Calculated properties

Cl<sub>2</sub>NbO<sub>2</sub>Rb (P2<sub>1</sub>/m); hybrid DFT (HSE06); theoretical bandgap energy: 3.61 eV
BeRh<sub>2</sub>Si (Fm-3m); DFT (r2SCAN); spin polarization of the current (negative for minority spin): 0.0 %; ω<sub>p</sub>,min over all directions: 5.30 eV; intraband plasma frequency maximised over crystal directions: 5.30 eV; resistivity–MFP product: 15.4 10⁻¹⁶ Ω m²; resistivity × electron MFP, best axis: 15.4 10⁻¹⁶ Ω m²; ρλ figure of merit along the least favorable axis: 15.4 10⁻¹⁶ Ω m²
LiNaS (P4/nmm); hybrid DFT (HSE06); theoretical minimum direct band gap: 4.26 eV
BaPTl (P6<sub>3</sub>/mmc); r2SCAN with spin-orbit coupling; signed inversion gap at the r2SCAN level (positive if normal, negative if inverted): -1.07 eV